Calculated properties

r²SCAN+rVV10 gives the reaction O-WF5* + glycol → O-WF4(OCH2CH2OH)* + HF (co-reactant's ligand exchange; following O-H* + WF6 → O-WF5* + HF; the grafted W is bonded to one O of the surface) on α-cristobalite SiO2(101) slab with 4.9 single Si–OH groups per square nanometer of surface (1.63 nm² cell) a zero-point correction to the activation barrier (from the adsorbed state) of -0.07 eV, a zero-point correction to the transition-state energy (relative to the separated reactants) of 0.00 eV, a zero-point correction to the adsorption energy before reaction of 0.08 eV and a zero-point correction to the reaction energy (from the separated reactants to the separated products) of -0.04 eV.